DFT results

CsCl-type TiRu, indium atom occupying a titanium lattice site, site fraction 1/16
functional: HSE06
density of states within about 0.4 eV of the Fermi energy: 0.134 states/eV per atom

GeHfO3 (R3m), (11-20) slab, slab thickness = 11.5 Å
functional: WC
E_vac − E_CBM: 2.60 eV

YScAg4 (Cmmm)
functional: HSE06
density of states within about 0.2 eV of the Fermi energy: 0.325 states/eV per atom

stannite-type Cu2CdSnS4, germanium atom occupying a cadmium lattice site, site fraction 1/4
functional: HSE06
remark: doubtful: it includes the strain energy of another functional's geometry
substitution energy E_sub: 1.99 eV

TlI-type TlBr, neutral missing bromine atom, supercell size: 24 atoms, chemical potential limit: Br-rich
functional: SCAN
remark: doubtful: it includes the strain energy of another functional's geometry
energy of formation: 3.09 eV

FeB-type TiSi (Pnma), (110) slab, slab thickness = 4.7 Å
functional: PBEsol
surface energy: 2.05 J m-2

chalcopyrite AgInSe2
functional: r2SCAN+D3(BJ)
calculated largest energy gap near the Fermi level: 0.396 eV
calculated E_gap (HOMO-LUMO): 0.396 eV
measured: band gap = 1.18 eV

1T-ZrTe2 (P-3m1)
functional: r2SCAN+rVV10
length of lattice vector a: 3.984 angstrom
unit-cell parameter c: 6.743 angstrom
measured: a = 3.95 Å (CdI2 type)

Co2V2O7 (C2/m), (010) surface, 4.2 Å film
functional: PBEsol
surface energy: 0.63 J m-2

La3TiAl2O9 (Cmmm), neutral missing oxygen atom (site 3 of 4), 30 atoms/cell
functional: HSE06
total spin moment m_s of the cell: 2 μ_B
maximum site-projected spin moment: 0.790 μ_B

Ba2RhPdGa (P4/nmm), (100) slab, slab thickness = 8.9 Å
functional: r2SCAN
electron work function: 2.61 eV

hexagonal GaTe (P63/mmc)
functional: rev-vdW-DF2
density of states within about 0.4 eV of the Fermi energy: 0.040 states/eV per atom